orthorhombic AlGaO3 in Pmn2_1, No. 31, -0.5% equibiaxial strain in (001) / MACE-MPA-0 (machine-learned potential) / energy difference ΔE with respect to the unstrained lattice 0.336 meV per atom / direction-averaged in-plane stress σip (positive for tension) -0.719 GPa